{"compound": "AlH2(CH3)(ads) → AlH2(ads) + CH3(ads) on Al-terminated theta-CuAl2(001)", "method": "optB88-vdW//rev-vdW-DF2", "remark": "the same calculation in rev-vdW-DF2 missed its lab check", "activation barrier from the adsorbed reactant [eV]": 0.57, "energy of the transition state relative to the gas-phase reactant [eV]": -1.32}
{"compound": "3-hexyne adsorbed on α-cristobalite SiO2(101) with 2.4 OSiMe3 and 2.4 OH per nm²", "system": "coverage 0.61 per nm², intact", "method": "r²SCAN+rVV10", "remark": "distant slab atoms move, so it may depend on the cell's size; one of several forms of this termination; at best metastable, as a reacted form is lower in r2SCAN+rVV10", "deformation energy of the surface [eV]": 0.24, "deformation energy of the adsorbate [eV]": 0.01, "interaction energy of the deformed adsorbate and surface [eV]": -0.99, "nonlocal dispersion term of the adsorption energy [eV]": -0.54}
{"compound": "gas-phase dissociative ionization e⁻ + InMe(NEtMe) → In(NEtMe) + CH3⁺ + 2 e⁻", "method": "r²SCAN-D4//ωB97X-D3(BJ)", "remark": "not checked against measurements", "thermochemical threshold energy at 0 K [eV]": 10.90}
{"compound": "InGaZnO4", "space_group": "P2/m", "system": "vacancy of O next to a vacancy of Zn, Ga and Zn ordered in rows, charge 0, on the O site with 2 Ga at 1.88 to 2.15 Å and 2 Zn at 1.97 Å", "method": "r²SCAN", "Bader charge of Ga (one atom 2.8 Å from the defect's centre) [e]": 1.86, "Bader charge of O (one atom 2.9 Å from the defect's centre) [e]": -1.29, "Bader charge of O (mean over 2 atoms 3.1 Å from the defect's centre) [e]": -1.29, "Bader charge of O (one atom 3.3 Å from the defect's centre) [e]": -1.28, "Bader charge of Ga (one atom 3.4 Å from the defect's centre) [e]": 1.94, "Bader charge of Zn (one atom 3.4 Å from the defect's centre) [e]": 1.35}
{"compound": "the aqueous cleavage of the Si-O bond of SiF-O at a corner of the cage Si4O6, whose other corners bear H (a cluster model of SiO2) by H3PO4", "system": "3 further explicit waters, etchant at 1 mol/L, associative path", "method": "B3LYP-D4/C-PCM", "remark": "this method missed its lab check", "Gibbs energy rise at 25 °C (between the two points that set ωB97M-V's barrier) [kJ/mol]": 14.2}
{"compound": "gas-phase dissociation Si2H5(NiPr2) → SiH3SiH2N(CH(CH3)2)CHCH3 + CH3", "system": "parent molecule: (diisopropylamino)disilane", "method": "B2GP-PLYP-D3(BJ)//ωB97X-D3(BJ)", "remark": "not checked against measurements", "bond dissociation energy at 0 K [eV]": 3.29}
{"compound": "non-crystalline Al2O3 with 7.2 surface OH groups per square nanometer", "system": "reaction O-H* + HfCl4 → O-HfCl3* + HCl, 1.11 nm² cell", "method": "optB88-vdW//r²SCAN+rVV10", "remark": "r2SCAN+rVV10 missed its lab check on barriers; one patch of a glass that a learned potential made; other bonds change too; the saddle may be that of another motion; the slab has a lower form", "transition-state energy (relative to the separated reactants) [eV]": -1.52}
{"compound": "rock-salt magnesium monoxide", "system": "Ar_i center", "method": "DD-RSH-CAM", "remark": "the carriers may be the host's own; a lower state may be missing; a charge may not be stable; the guest may have taken a host atom's site; this method missed its lab check on levels", "zero phonon line (electron capture at charge +3) [eV]": 7.43, "relaxation energy (electron capture at charge +3) [eV]": 1.64, "mean phonon energy (electron capture at charge +3) [meV]": 116, "lower bound on the Huang Rhys factor (electron capture at charge +3)": 14.1, "classical barrier to nonradiative capture (electron capture at charge +3) [eV]": 5.09, "emission peak if radiative (electron capture at charge +3) [eV]": 5.79}
{"compound": "a-InGaZnO (In:Ga:Zn = 10:1:1)", "system": "O atom (bonded to 3 In and 1 Ga at 1.84 to 2.33 Å), defect-free, quenched sample 1", "method": "r²SCAN", "remark": "such values missed their lab check; a learned potential made the glass", "quadrupole coupling C_Q of ¹⁷O [MHz]": 2.44, "field-gradient asymmetry η": 0.30}
{"compound": "Me3Ga adsorbed on adsorbate-free Pd(111)", "system": "coverage 0.95 per nm², reacted: split into GaCH3 (on Pd) and 2 × CH3 (on Pd), 2 Ga-C bonds opened", "method": "vdW-DF2", "shortest bond from adsorbate Ga to surface Pd [Å]": 2.48}
{"compound": "polar orthorhombic ZrO2 (space group Pca2_1) with 3.12% of the cations replaced by Ca and 6.25% by Nb", "system": "stress-free, one quasi-random Zr29Nb2CaO64 cell", "method": "LDA", "mean static permittivity (at fixed strain)": 25.3, "static permittivity along the long axis a (at fixed strain)": 22.0, "static permittivity along b (at fixed strain)": 27.8, "static permittivity along the polar axis c (at fixed strain)": 25.9}
{"compound": "gaseous InF(NH2)2", "system": "name: diamidofluoroindium", "method": "CCSD(T)//ωB97X-D3(BJ)", "remark": "not checked against measurements", "vertical ionization energy [eV]": 10.01, "adiabatic ionization energy [eV]": 9.10, "adiabatic electron affinity [eV]": 0.99, "anion vertical detachment energy [eV]": 2.02}